DFT results

InGaZnO4, recoiling O atom, layered, Ga/Zn-ordered structure, axes b < a < c, bonded to 3 In and 1 Zn, 182-atom cell at 0 K, kicked about 3° off [-100], 30° from pointing at a bonded neighbour, on a line that passes 1.1 Å from the In atom 1.9 Å ahead, one trajectory after a recoil of 17.2 eV; PBEsol on r2SCAN geometries (remark: not checked against measurements; may be off, as a trajectory didn't conserve energy well; may depend on the k-points and the cell's size); potential energy over the perfect crystal's (at the trajectory's highest frame) 11.73 eV